DFT-r2SCAN predicts that Cu2Au5Ga (space group I4/mmm) has a mean interband ε2 from 800 to 2500 nm of 40. DFT-r2SCAN gives Sc2Ir3Si4 (space group Cmce) a mean interband ε2 from 800 to 2500 nm of 32. DFT-r2SCAN predicts that NdPd2As2 (space group I4/mmm) has a mean interband ε2 from 800 to 2500 nm of 29. DFT-r2SCAN predicts that Y2Rh5AlB2 (space group P4/mbm) has a mean interband ε2 from 800 to 2500 nm of 28. DFT-r2SCAN predicts that Cu4Ag (space group Pmmn) has a mean interband ε2 from 800 to 2500 nm of 9.2. DFT-r2SCAN gives RuPt2Al4 (space group R-3m) a mean interband ε2 from 800 to 2500 nm of 20. DFT-r2SCAN gives YNi6Ge4 (space group P-6m2) a mean interband ε2 from 800 to 2500 nm of 35. DFT-r2SCAN gives La2FeCoSi2 (space group P-4m2) a mean interband ε2 from 800 to 2500 nm of 29. DFT-r2SCAN gives NiIr2 (space group I4/mmm) a mean interband ε2 from 800 to 2500 nm of 86. DFT-r2SCAN gives YScPt2 (space group P4/mmm) a mean interband ε2 from 800 to 2500 nm of 9.7. DFT-r2SCAN gives ScPdAg2 (space group F-43m) a mean interband ε2 from 800 to 2500 nm of 21. r2SCAN+rVV10 predicts that Ba3Au2Bi4 (space group C2/m) has a mean interband ε2 from 800 to 2500 nm of 17. r2SCAN+rVV10 gives La6Co2Rh (space group P-31m) a mean interband ε2 from 800 to 2500 nm of 34. DFT-r2SCAN gives Ca2MgIr2Sn3 (space group Cm) a mean interband ε2 from 800 to 2500 nm of 31. DFT-r2SCAN gives ordered Sc2AsTe0.5Se0.5 (space group P2/m) a mean interband ε2 from 800 to 2500 nm of 5.0. DFT-r2SCAN gives Pd5Cu6Zn (space group Immm) a mean interband ε2 from 800 to 2500 nm of 23.